Calculated properties

Crystal	Case	Functional	Remark	ΔG‡ at 25 °C (maximum rise in G from the reactants or any prior minimum) [kJ/mol]	log10 of the pseudo-first-order Eyring rate constant per bond in s⁻¹ at 25 °C and 1 mol/L etchant
NH3-assisted hydrolysis of the Ge–Ge bond in the germanium cluster model GeH2(GeH3)-GeH3 in aqueous solution	direct mechanism with no adduct intermediate, 3 additional explicit waters, etchant concentration 1 mol/L	ωB97M-V/C-PCM//B3LYP-D4	this method missed its lab check; ωB97M-V's barriers for Ge and SiGe are far above those from measured etch rates	148.2	-13.2